TASK run on TlIO3 (space group R3m), neutral I-on-Tl antisite, 45-atom cell finished: total spin moment per cell = 1.994 μ_B, maximum local spin moment = 1.090 μ_B
r2SCAN+rVV10 run on monoclinic Mn2 Na3 O6 Sb1 (space group C2/m, no. 12), neutral vacancy on the Mn sublattice, supercell of 48 atoms finished: total spin moment per cell = 3 μ_B, maximum local spin moment = 4.370 μ_B
GAM run on monoclinic Al4 As1 In4 P7 (space group P2, no. 3), Sn substituting for P (site 3 of 5), 1/14 substitution (remark: doubtful) finished: total spin moment per cell = 0.110 μ_B, maximum local spin moment = 0.025 μ_B
r2SCAN+rVV10 run on tetragonal Al2 Cr1 Cu1 (space group P4/mmm, no. 123), Mn substituting for Cr, 1/8 substitution (remark: doubtful) finished: total spin moment per cell = 21.41 μ_B
PBEsol+SOC run on trigonal Co3 Cu2 Ni5 (space group P3m1, no. 156), Al substituting for Ni (site 5 of 5), 20% Al substitution (remark: doubtful) finished: total spin moment per cell = 7.304 μ_B
DFT (LDA) run on CsLiSeO4 (space group F-43m), neutral Se vacancy, 56-atom cell (remark: doubtful: the cell's symmetry or starting geometry may have kept it from a lower structure) finished: total spin moment per cell = 6 μ_B, maximum local spin moment = 1.209 μ_B
DFT-r2SCAN run on Cr2TiO4 (space group C2/c), V substituting for Ti, 1 in 4 finished: total spin moment per cell = 1 μ_B, maximum local spin moment = 3.085 μ_B
PBEsol+U run on triclinic As1 Bi1 Ni1 O5 (space group P-1, no. 2), Ag substituting for Ni, 1/4 substitution finished: total spin moment per cell = 7 μ_B, maximum local spin moment = 1.824 μ_B
DFT-HSE06 run on altaite (PbTe), Pd substituting for Pb, 1/16 substitution (remark: doubtful) finished: total spin moment per cell = 2 μ_B, maximum local spin moment = 0.821 μ_B
DFT-PBEsol run on α-PbO2-type MgF2, Bi substituting for Mg, 1/8 substitution finished: total spin moment per cell = 1 μ_B, maximum local spin moment = 0.311 μ_B
TM run on AlTiTaO6 (space group P42nm), neutral Al vacancy, 36-atom cell (remark: doubtful: the moment doesn't fit the electron count, so bands are partly filled on this k-mesh) finished: total spin moment per cell = 1.963 μ_B, maximum local spin moment = 0.293 μ_B
MS-PBEl run on monoclinic H1 Li1 Se1 (space group Cc, no. 9), neutral vacancy on the Li sublattice, supercell of 72 atoms (remark: doubtful: the moment doesn't fit the electron count, so bands are partly filled on this k-mesh) finished: total spin moment per cell = 0.750 μ_B, maximum local spin moment = 0.153 μ_B